Task: estimate the HSE06@PBE result for a neutral oxygen vacancy (site 4 of 6) in ordered Hf0.25Zr0.75O2 [No. 38] (24-atom cell).
Answer: calculated widest gap near the Fermi level 3.741 eV and calculated gap between filled and empty levels 2.013 eV